underdense amorphous InGaZnO4 of density 5.24 g/cm³, O atom (bonded to 2 Ga and 1 Zn at 1.88 to 2.00 Å), defect-free, quenched sample 3 by HSE06 on r2SCAN geometries (remark: such values missed their lab check; a learned potential made the glass) => ¹⁷O quadrupole coupling C_Q (eQV_zz/h) 5.44 MHz